## amorphous SiO2 with 4.1 F atoms/nm², surface Si atom (bonded to 4 O, and to N of the adsorbate; 3.0 Å below the adsorbate-free surface's top heavy atom) beside intact adsorbed imidazole, adsorption density 0.69 nm⁻²
r²SCAN ΔSCF on r²SCAN+rVV10 geometries results
remark: its lab check passed, but had no case like this; one small patch, and a learned potential made the glass; the surface is metastable, as it has a lower form
core-level Si 2p3/2 binding energy (from the vacuum level of the adsorbate-free surface, calibrated to one measured line): 109.22 eV
core-level Si 2p3/2 binding-energy shift (relative to the substrate's own line): -0.29 eV
initial-state part of the Si 2p3/2 shift (relative to the substrate's own line): -0.03 eV
final-state (screening) part of the Si 2p3/2 shift (relative to the substrate's own line): -0.26 eV

## gas-phase ion-pair formation e⁻ + TiF4(SMe2) → TiF4⁻ + Me2S⁺ + e⁻
r²SCAN-D4//ωB97X-D3(BJ) results
remark: not checked against measurements
thermochemical threshold energy at 0 K: 7.81 eV

## NH2- and NH-covered beta-phase Si3N4(0001) (6.0 and 6.0 per nm², respectively), Ti atom (in C4H14N3Ti; bonded to 3 N, and to N of the surface) of the adsorbed product of the step N-Ti(NMe2)3* + NH3 → N-Ti(NH2)(NMe2)2* + HNMe2 (earlier: Ti(NMe2)4 binds at N-H and loses NMe2 as HNMe2), adsorption density 0.67 nm⁻²
r²SCAN ΔSCF on r²SCAN+rVV10 geometries results
remark: not checked against measurements; the product may have lower forms; less sure, as electrons probably drifted into a level that the hole pulls down; less sure for a transition metal in a compound
core-level Ti 2p3/2 binding-energy shift (relative to Ti bonded to 4 N in gaseous Ti(NMe2)4): -0.55 eV
final-state (screening) part of the Ti 2p3/2 shift (relative to Ti bonded to 4 N in gaseous Ti(NMe2)4): -0.71 eV

## diamond-cubic Ge (Fd-3m), Sn on Ge's site next to interstitial F, at the measured lattice, charge -1, atom: Ge with 3 Ge at 2.42 to 2.45 Å, 1 Sn at 2.58 Å and 1 F at 2.94 Å, 2.6 Å from the defect
HSE06 ΔSCF on r²SCAN geometries results
remark: such values missed their lab check; one k-point can split like atoms by about 0.3 eV
core-level Ge 2p binding-energy shift (relative to the perfect crystal): -0.46 eV

## amorphous In2O3, O vacancy (charge +1; the missing O was bonded to 4 In; nearest metals In at 2.0 Å, In at 2.2 Å, In at 2.3 Å, In at 2.7 Å and In at 3.4 Å)
LAK on r²SCAN geometries results
remark: not checked against measurements; a learned potential made the glass; it may ionize in a larger cell; this form is never the stable one in HSE06
standard deviation of the whole ESR pattern from In, Ga and H hyperfine splittings: 200.8 mT
standard deviation of the whole ESR pattern from In, Ga and H hyperfine splittings (without the nucleus that adds most): 88.7 mT
participation ratio of the spin (as a share of a cell of about 180 atoms): 0.076

## a-InZnO (In:Zn = 1:3), O atom (bonded to 2 In and 2 Zn at 1.92 to 2.18 Å) (the lower in coupling of 2 such), quenched, defect-free, sample ID 1
r²SCAN with semicore states results
remark: such values missed their lab check; a learned potential made the glass; the sign means little, as η is near 1
quadrupole coupling C_Q of ¹⁷O: 0.98 MHz

## a-InZnO (In:Zn = 1:5), O atom (bonded to 3 Zn; to 1 In and 3 Zn without the defect; 2.88 Å from the defect) at interstitial H (charge -1; as a hydroxyl; nearest metals In at 2.3 Å, Zn at 2.4 Å, Zn at 2.5 Å, Zn at 2.5 Å and Zn at 2.6 Å)
LAK on r²SCAN geometries results
remark: such values missed their lab check; a learned potential made the glass; metals trap two of the electrons, and in HSE06 such forms are almost never as stable as charge +1
quadrupole coupling C_Q of ¹⁷O: 2.91 MHz

## atomic H adsorbed on fluorinated monoclinic HfO2(001), with 7.6 bridging F per nm², 0.95/nm² coverage
ωB97M-V//r²SCAN+rVV10 results
remark: not checked against measurements; one of several forms of this termination; the surface is metastable, as it has a lower form
adsorption energy (negative if bound): -0.59 eV
adsorption energy (against half a free H2 molecule): 1.76 eV

## regular Si-Si bond site near the interface in model 2 of the SiO2/Si(001) stack, depth 1.9 Å in Si (interface 1), 2 O + 2 Si coordination
r2SCAN results
remark: one site in one model; the same calculation in HSE06 missed its lab check
effective correlation energy U (charge +1): -1.31 eV

## cyclo-C(CH2CH3)CH2CH2CH2CH2CH adsorbed on Mo(110)
detailed balance with unit sticking on rev-vdW-DF2 results
remark: this method missed its lab check on binding energies
log10 of the desorption rate constant in s⁻¹ (200 °C): 0.8
log10 of the desorption rate constant in s⁻¹ (300 °C): 3.9
log10 of the desorption rate constant in s⁻¹ (400 °C): 6.0

## MoOF4 + Al(CH3)2Cl → MoOClF3 + Al(CH3)2F (gas-phase ligand exchange)
CCSD(T)//ωB97X-D3(BJ) results
remark: not checked against measurements
reaction enthalpy at 298 K: -10.1 kJ/mol

## amorphous oxide with a metal composition of In:Ga:Zn = 3:2:1, O atom (bonded to 2 Ga at 1.81 to 1.83 Å), quenched, defect-free, sample ID 1
HSE06 on r²SCAN geometries results
remark: such values missed their lab check; a learned potential made the glass
quadrupole coupling C_Q of ¹⁷O: 5.05 MHz

## hcp ruthenium, nearest-neighbor Al_Ru–V_Ru pair, minimum-energy geometry along the jump path
PBEsol results
remark: a rival form or path lies close; this method missed its lab check
lowest principal value of the elastic dipole (positive if it expands the crystal): -8.3 eV
middle principal value of the elastic dipole (positive if it expands the crystal): -8.1 eV
highest principal value of the elastic dipole (positive if it expands the crystal): -4.0 eV

## an interstitial O2 molecule in amorphous In-Ga-Zn oxide (In:Ga:Zn = 1:2:1), Fermi level at the conduction band minimum, against O2 gas
HISS results
remark: a learned potential made the glass; not checked against measurements, and a related check on crystals missed; without dispersion
standard deviation over sites beside voids of the formation energy (charge 0): 0.34 eV
standard deviation over sites beside voids of the formation energy (charge -1): 0.38 eV
standard deviation over sites beside voids of the formation energy (charge -2): 0.43 eV

## MgO (Fm-3m), B on Mg's site, neutral, 1 unpaired electron, B relaxed off the site, 1e20 defects/cm³, 300 K, relaxation-time approximation
PBEsol (partly with r²SCAN force constants) + T-matrix and Boltzmann transport results
remark: the same calculation in r2SCAN missed its lab check; leaves out scattering by the defect's spin or reorientation
phonon frequency (below which 50% of the heat is carried): 5.3 THz
phonon mean free path (below which 50% of the heat is carried): 30 nm

## single N_Si defect 3.0 Å beneath the Si-terminated NiSi2(111) surface, N displaced from the lattice site after relaxation
RPBE on rescaled rev-vdW-DF2 geometries results
remark: the same calculation in rev-vdW-DF2 missed its lab check on pure metals
substitution energy (N taken from gaseous NH3 minus 3/2 H2, Si returned to solid Si): 3.22 eV
segregation energy (from the like site 4.6 Å deep, negative if this site is favored): -0.07 eV